* Au1 Ba1 Bi1 Pt1 Sb1 in P21/m: r2SCAN+rVV10 number of electrons in occupied 6s states per Bi atom 1.8, barycentre of the filled part of the Bi 6s band referenced to the Fermi energy -11.13 eV, number of electrons in occupied 6p states per Bi atom 3.4, barycentre of the filled part of the Bi 6p band referenced to the Fermi energy -3.38 eV, number of electrons in occupied 5s states per Sb atom 1.8, barycentre of the filled part of the Sb 5s band referenced to the Fermi energy -9.65 eV
* Ba6 I3 N2 Rh1 in C2/m: r2SCAN+rVV10 number of electrons in occupied 5p states per Ba atom 6.0, centroid of the occupied Ba 5p PDOS (E_VBM = 0) -12.63 eV, number of electrons in occupied 4d states per Rh atom 9.1, centroid of the occupied Rh 4d PDOS (E_VBM = 0) -0.72 eV, number of electrons in occupied 2p states per N atom 4.7, centroid of the occupied N 2p PDOS (E_VBM = 0) -0.42 eV